Computed values

[r2SCAN meta-GGA] W5AuBi in P3m1: ΔH_f = 0.05 eV/atom
[r²SCAN+rVV10] ReHgO3 in P4/nmm, no. 129: ΔH_f = -1.35 eV/atom